Simulation summary

According to r²SCAN, TiPt2Al5 (space group I4/mmm) has a unit-cell edge length a of 4.035 Å, a cell length c of 14.87 Å, a mass density of 7.861 g/cc, an average nearest-neighbor distance ⟨dNN⟩ of 2.599 Å, a minimum first-shell coordination distance d_min of Pt of 2.523 Å and a largest Pt–ligand distance in the first coordination shell of 2.887 Å.
At the r²SCAN level, In5GaSb5As (space group P3m1, #156) (biaxial ε∥ = -0.75%, (0001) plane) shows a unit-cell edge length a of 4.504 Å, a cell length c of 22.34 Å, a mass density of 5.616 g/cc, an average nearest-neighbor distance ⟨dNN⟩ of 2.735 Å, a minimum first-shell coordination distance d_min of As of 2.645 Å and a largest As–ligand distance in the first coordination shell of 2.718 Å.